We ran DFT (r2SCAN) on an ordered alloy with Sc on 1 of 2 Ga sites in GaN (P63mc) (wurtzite structure, neutral GaScN2 cell of symmetry P3m1, Sc fills whole (0001) planes) (remark: good to about 1 Å³) and found that its ΔV per Sc atom vs. the undoped host is 5.9 Å³.